Q: What does r2SCAN give for InAl2SbAs2 [P3m1]?
A: The average electron effective mass is 0.09 m_e.

Task: estimate the LDA result for Mg2SeCl2 [P-3m1] (remark: doubtful).
Answer: average electron effective mass 0.29 m_e

Task: estimate the r2SCAN+rVV10 result for Sb4Te4SeS [No. 10] (remark: doubtful: the gap is so narrow that the bands may be inverted).
Answer: average electron effective mass 0.08 m_e

Q: What does rVV10 give for MgLa2ZrO6 [C2/m] (remark: doubtful)?
A: The average electron effective mass is 2.37 m_e.

Q: What does PBEsol give for K2TlCl3 [No. 71]?
A: The average electron effective mass is 0.58 m_e.

Q: What does r2SCAN give for NaNCO [R3m] (at 10 GPa)?
A: The average electron effective mass is 0.59 m_e.

Task: estimate the TASK result for Rb2HfCl4Br2 [I4/m] (remark: doubtful).
Answer: average electron effective mass 2.91 m_e

Task: estimate the r2SCAN result for CsNa2Sb [No. 225].
Answer: average electron effective mass 0.30 m_e

Q: What does HSE06+D3(BJ) give for La2In2Se5S [No. 8]?
A: The average electron effective mass is 0.23 m_e.

Q: What does HISS give for Cd4HgSeTe4 [No. 119]?
A: The average electron effective mass is 0.09 m_e.

Task: estimate the optB88-vdW result for Al4GaAs5 [No. 44] (remark: doubtful).
Answer: average electron effective mass 0.33 m_e

Task: estimate the r2SCAN result for LiNa2BiCl6 [No. 146] (remark: doubtful).
Answer: average electron effective mass 1.99 m_e